{"formula": "LaLiO2", "sg": "P2_1/c, #14", "xc": "r²SCAN", "mass density [g/cm3]": 5.64, "E_compound − E_competing phases [meV/atom]": 10, "E_coh per atom [eV per atom]": 5.83}
{"formula": "Ag2S", "sg": "P212121", "xc": "r²SCAN+rVV10", "mass density [g/cm3]": 7.65, "E_compound − E_competing phases [meV/atom]": -44, "E_coh per atom [eV per atom]": 3.24, "measured": "Ag2S (P21/c): cohesive energy = 3.03 eV per atom (heats of formation); Ag2S (acanthite, P21/c): density = 7.22 g/cm³ (from specific gravity)"}